First-principles data

Compound & Case & Method & Remark & log10(net TOF / s⁻¹) at 150 °C, without competing reactions & log10(net TOF / s⁻¹) at 250 °C, without competing reactions & log10(net TOF / s⁻¹) at 350 °C, without competing reactions \\
\hline
a-SiO$_2$ with an OH site density of 4.1 sites/nm² & reaction O-H* + RuO4 → O-RuO3(OH)* at a full inhibitor layer of CF3COOH (bound by CF3COOH + OH* → C2O2F3* + H2O; 3.4 per nm²), less one molecule per cell,, 1.45 nm² periodic slab, gas held at 10 Pa & transition-state theory on r²SCAN+rVV10 & not checked against measurements; one patch of a glass that a learned potential made; the product can fall back, so it assumes a further step that takes 1 s; the slab has a lower form; with estimated vibrations & -20.1 & -18.6 & -17.5 \\